Task: estimate the DFT (r2SCAN) result for ordered Sr0.25Ca0.75Mg2 (space group #160).
Answer: CIE L* 91, color coordinate a* -2, CIELAB b* 19 and chroma in the CIE L*a*b* colour space 19

Task: estimate the DFT (r2SCAN) result for the Ta-Nb-Rh-Au compound TaNbRhAu (space group #99).
Answer: CIE L* 79, color coordinate a* -2, CIELAB b* -1 and chroma in the CIE L*a*b* colour space 3

Q: What does DFT (r2SCAN) give for the lanthanum magnesium carbide La3MgC4 (space group #12)?
A: The CIE L* is 72, the color coordinate a* is -2, the CIELAB b* is 3 and the chroma in the CIE L*a*b* colour space is 4.

Task: estimate the DFT (r2SCAN) result for ytterbium trialuminide (space group #221).
Answer: CIE L* 83, color coordinate a* 0.00, CIELAB b* -3 and chroma in the CIE L*a*b* colour space 3

Task: estimate the DFT (r2SCAN) result for BaZn2Al3 (space group P6/mmm).
Answer: CIE L* 86, color coordinate a* 0.00, CIELAB b* 0.00 and chroma in the CIE L*a*b* colour space 0.00

Q: What does DFT (r2SCAN) give for the Ba-Ag-Au compound BaAg2Au9 (space group #166)?
A: The CIE L* is 80, the color coordinate a* is 1, the CIELAB b* is 11 and the chroma in the CIE L*a*b* colour space is 11.

Task: estimate the DFT (r2SCAN) result for the Mg-Ag compound MgAg5 (space group #12).
Answer: CIE L* 97, color coordinate a* -4, CIELAB b* 12 and chroma in the CIE L*a*b* colour space 13

Task: estimate the DFT (r2SCAN) result for the Pd-Pt-Bi compound Pd6Pt2Bi (space group #12).
Answer: CIE L* 84, color coordinate a* 1, CIELAB b* 3 and chroma in the CIE L*a*b* colour space 3

Task: estimate the DFT (r2SCAN) result for the Ca-Mg-Pd-Ga compound Ca2MgPd5Ga2 (space group #127).
Answer: CIE L* 82, color coordinate a* -1, CIELAB b* 5 and chroma in the CIE L*a*b* colour space 5

Q: What does DFT (r2SCAN) give for the scandium titanium tantalum carbide ScTiTa2C4 (space group #10)?
A: The CIE L* is 71, the color coordinate a* is -1, the CIELAB b* is -2 and the chroma in the CIE L*a*b* colour space is 2.

Task: estimate the DFT (r2SCAN) result for NbCoB4 (space group P6/mmm).
Answer: CIE L* 77, color coordinate a* 3, CIELAB b* -2 and chroma in the CIE L*a*b* colour space 4

Task: estimate the DFT (r2SCAN) result for C15 TaCr2.
Answer: CIE L* 85, color coordinate a* -1, CIELAB b* 0.00 and chroma in the CIE L*a*b* colour space 1